DFT results

When InAl3P4 in P3m1 (+3% biaxial strain in the (11-20) plane, other dimensions held) is calculated with DFT-PBE, the directional harmonic mean hole mass ⟨1/mh*⟩⁻¹ is 0.330 m_0, the energy relative to the unstrained structure is 21.30 meV per atom and the average of the two in-plane principal stresses (tension taken as positive) is 4.910 GPa.
In the lab, SiC (phase not stated) shows a bulk modulus of 226 GPa (ceramic, ultrasonic pulse-echo). When SiC in Imm2 is calculated with PET-OMAD-S (machine-learned potential), the bulk modulus is 184 GPa.